First-principles data

GGA-PBEsol gives L10 ZnNi (-3% uniaxial strain along [100]) a lattice constant c of 3.319 Å, a density of 9.034 g/cm³, a mean distance to the nearest neighbour of 2.488 Å, a shortest distance from Ni to its first shell of neighbours of 2.488 Å, a longest distance from Ni to its first shell of neighbours of 2.655 Å and a mean transverse strain of 1.135 %. In experiments on unstrained ZnNi (β1, tetragonal AuCu type, P4/mmm), a = 2.76, c = 3.22 Å.
GGA-PBEsol predicts that stishovite (SiO2) (space group P42/mnm) (-1.5% uniaxial strain along [100]) has a lattice constant c of 2.689 Å, a density of 4.256 g/cm³, a mean distance to the nearest neighbour of 1.768 Å, a shortest distance from O to its first shell of neighbours of 1.768 Å, a longest distance from O to its first shell of neighbours of 1.805 Å and a mean transverse strain of 0.420 %. As measured, unstrained SiO2 (stishovite, P42/mnm) has a = 4.18, c = 2.67 Å (298 K) and a density of 4.28 g/cm³ (calculated from X-ray cell).
GGA-PBE gives PZT 50/50 (space group P4mm, No. 99) (remark: doubtful) a lattice constant c of 4.443 Å.
GGA-PBE predicts that Hf$_8$O$_{13}$ (space group R-3, No. 148) (+1.6% biaxial strain in the (10-10) plane) has a lattice constant c of 15.18 Å, a density of 9.001 g/cm³, a mean distance to the nearest neighbour of 2.096 Å, a shortest distance from Hf to its first shell of neighbours of 2.003 Å, a longest distance from Hf to its first shell of neighbours of 2.255 Å and a strain normal to the (10-10) plane of -1.591 %.
GGA-PBEsol gives TiB$_{12}$C$_2$ (space group R-3m, No. 166) (remark: doubtful) a lattice constant c of 12.82 Å and a mean distance from the Ti site to its 2 nearest neighbours of 1.932 Å.
GGA-PBE gives Au2AsPO8 (space group C2) (remark: doubtful) a lattice constant c of 7.825 Å.
GGA-PBEsol predicts that AuSbTe$_2$ (space group P3m1, No. 156) (remark: doubtful) has a lattice constant c of 7.696 Å.
GGA-PBE predicts that Ti$_2$SnBa$_3$O$_9$ (space group P4/mmm, No. 123) (+1% biaxial strain in the (100) plane) has a lattice constant c of 12.31 Å, a density of 6.229 g/cm³, a mean distance to the nearest neighbour of 2.185 Å, a shortest distance from Sn to its first shell of neighbours of 2.025 Å, a longest distance from Sn to its first shell of neighbours of 2.159 Å and a strain normal to the (100) plane of -0.677 %.